Computed values

Formula; Case; Functional; Remark; Stable charge with the Fermi level at the VBM of amorphous InGaZnO4 [e]; Stable charge with the Fermi level at the CBM of amorphous InGaZnO4 [e]
V_O with added N near the a-SiO₂/a-InGaZnO₄ interface (model 2); z = 0.4 Å into amorphous SiO₂, with z = 0 at interface 1; HSE06; "one site in one model; shallow levels aren't counted"; 1; -1